DFT results

amorphous InGaZnO4 (cooled at 270 K/ps), Ga atom (bonded to 4 O; 3.96 Å from the defect) at interstitial H (charge -1; as a hydroxyl; nearest metals Zn at 2.5 Å, Ga at 2.8 Å, In at 2.9 Å, Zn at 3.0 Å and Ga at 3.1 Å) | DFT (r2SCAN) (remark: such values missed their lab check; a learned potential made the glass; metals trap two of the electrons, and in HSE06 such forms are almost never as stable as charge +1; includes a lasting rearrangement of the glass) | C_Q (e²qQ/h) of ⁷¹Ga -21.8 MHz | EFG asymmetry parameter η 0.77